DFT results

crystal  space group  functional  anisotropic Eliashberg T$_{c}$ (r2SCAN) [K]  measured
Nb2Ge  I4/mcm  anisotropic Eliashberg theory in r²SCAN  6.5  Nb2Ge (phase not stated): superconducting temperature 1.9 K
V$_{6}$SiAs  F4$_{1}$32, #210  anisotropic Eliashberg theory in r²SCAN  16.3  -
Sc$_{2}$ZrTiN$_{4}$  R$\bar{3}$m, #166  anisotropic Eliashberg theory in r²SCAN  3.4  -
In$_{3}$Se$_{4}$  R$\bar{3}$m, #166  anisotropic Eliashberg theory in r²SCAN  2.0  -
ZrTaB$_{4}$  P6/mmm, #191  anisotropic Eliashberg theory in r²SCAN  0.6  -
Ti$_{4}$SiC$_{3}$ MAX phase  -  anisotropic Eliashberg theory in r²SCAN  2.5  -
Tc$_{8}$RhGe  Amm2, #38  anisotropic Eliashberg theory in r²SCAN  6.5  -
MgB2  I41/amd  anisotropic Eliashberg theory in r²SCAN  0.4  MgB2 (phase not stated): superconducting temperature 38.5 K (polycrystal, explosively consolidated at 1000 C from Mg and amorphous B, no post-sintering, magnetic moment vs temperature)